Simulation summary

EtCOOH adsorbed on bare Ru(0001), molecularly adsorbed at 0.99 per nm²; vdW-DF2; shortest O-Ru bond length between adsorbate and surface 2.25 Å
H2O2 adsorbed on bare RuAl(110), coverage 1.00 per nm², intact; RPBE (remark: at best metastable, as a reacted form is lower in r2SCAN+rVV10); shortest O-Ru bond length between adsorbate and surface 2.31 Å
SiPh(OMe)3 adsorbed on bare RuO2(110), molecularly adsorbed at 0.85 per nm²; rev-vdW-DF2 (remark: at best metastable, as a reacted form is lower in r2SCAN+rVV10); shortest O-Ru bond length between adsorbate and surface 2.20 Å